Calculated properties

Crystal, Space group, System, Functional, Remark, Result
ZnGaSnSb3, Imm2, (001) surface, the study of adsorption in HSE06 (starting from r2SCAN's structures), at this coverage, N adsorption energy (HSE06) 1.86 eV
TiNiGe, Pnma, (101) surface, the study of adsorption in HSE06 (starting from r2SCAN's structures), -, N adsorption energy (HSE06) -2.17 eV; O adsorption energy (HSE06) -2.55 eV; E_ads(N) − E_ads(O) (HSE06) 0.388 eV
LaNi3Rh2 (1 1 0) surface, Cmmm, -, the study of adsorption in HSE06 (starting from r2SCAN's structures), on one of two sides that nearly tie, N adsorption energy (HSE06) -0.55 eV; E_ads(N) − E_ads(O) (HSE06) 0.268 eV
InHf3N2 (0001) surface, P63/mmc, -, the study of adsorption in HSE06 (starting from r2SCAN's structures), -, N adsorption energy (HSE06) -3.42 eV
Zr6NiGa2, P-62m, (11-21) surface, the study of adsorption in HSE06 (starting from r2SCAN's structures), on one of two sides that nearly tie, N adsorption energy (HSE06) -3.17 eV